{"formula": "CsFeSe2", "sg": "C2/c", "case": "(130) surface", "xc": "r2SCAN+rVV10", "γ_surf [J m⁻²]": 0.29}
{"formula": "Pr4Mn8GeSi3C4", "sg": "Pm, No. 6", "xc": "DFT-r2SCAN", "E_f [eV atom⁻¹]": -0.40}